DFT results

At the r²SCAN+rVV10 with HSE06 band edges level, the AlF3(01−12)/Cr(110) interface shows an electron barrier of 2.97 eV.

According to r²SCAN+rVV10 with HSE06 band edges, the C2/m TaSb2(10-1)/P3121 GeO2(10-11) interface (remark: this method failed a lab check: a barrier's change between two metals on one substrate) has an electron barrier of 1.43 eV and a hole barrier of 4.00 eV.

According to r²SCAN+rVV10 with HSE06 band edges, the Y2Si2O7(111)/Ir(111) interface has an electron barrier of 3.05 eV.

At the r²SCAN+rVV10 with HSE06 band edges level, the R-3m Ti5Al2C3(0001)/Pm-3m SrTiO3(100) interface (remark: this method failed a lab check: a barrier's change between two metals on one substrate) shows an electron barrier of 0.08 eV and a hole barrier of 3.25 eV.

At the r²SCAN with HSE06 band edges level, AlSb(110) contacted by TiSi (remark: this method failed a lab check: a barrier's change between two contacts on one III–V crystal; this method failed a lab check: a barrier's change between two nitrides or other such compounds on Si or Ge) shows an electron barrier of 0.86 eV and a hole barrier of 0.71 eV.

At the r²SCAN+rVV10 with HSE06 band edges level, the Fd-3m Pd13Te3(100)/R-3m AgInO2(01-12) interface (remark: this method failed a lab check: a barrier's change between two metals on one substrate) shows an electron barrier of 0.25 eV and a hole barrier of 1.37 eV.

At the r²SCAN with HSE06 band edges level, GaN(000-1) contacted by LuSi (remark: this method failed its lab check) shows an electron barrier of 0.66 eV and a hole barrier of 2.49 eV.

At the r²SCAN with HSE06 band edges level, AlN(0001) contacted by MoNi4 (remark: this method failed its lab check) shows an electron barrier of 2.70 eV and a hole barrier of 2.90 eV.

At the r²SCAN+rVV10 with HSE06 band edges level, Pm-3m ScAl3(110) on P-4m2 AlGaAs2(100) [zincblende (110)] (remark: this method failed a lab check: a barrier's change between two metals on one substrate) shows an electron barrier of 1.11 eV and a hole barrier of 0.64 eV.

At the r²SCAN with HSE06 band edges level, Ga2AsP(001) contacted by MgB2 (remark: this method failed its lab check) shows an electron barrier of 0.82 eV and a hole barrier of 0.98 eV.

According to r²SCAN with HSE06 band edges, GaN(000-1) contacted by Zr2Rh (remark: this method failed its lab check) has an electron barrier of 1.09 eV and a hole barrier of 2.07 eV.

According to r²SCAN with HSE06 band edges, GaAs(001) contacted by V3Sn (remark: this method failed its lab check) has an electron barrier of 0.74 eV and a hole barrier of 0.49 eV.

At the r²SCAN with HSE06 band edges level, GaN(000-1) contacted by YRh2 (remark: this method failed its lab check) shows an electron barrier of -0.06 eV and a hole barrier of 3.21 eV.

At the r²SCAN with HSE06 band edges level, Si(001) contacted by ScPt3 (remark: this method failed its lab check) shows an electron barrier of 0.58 eV and a hole barrier of 0.54 eV.

According to r²SCAN+rVV10 with HSE06 band edges, the Fm-3m Pt(111)/Pnma YCuS2(100) interface (remark: this method failed a lab check: a barrier's change between two metals on one substrate) has an electron barrier of 1.05 eV and a hole barrier of 1.61 eV.

At the r²SCAN with HSE06 band edges level, MgIn on Ge(110) (remark: this method failed its lab check) shows an electron barrier of 0.62 eV and a hole barrier of 0.03 eV.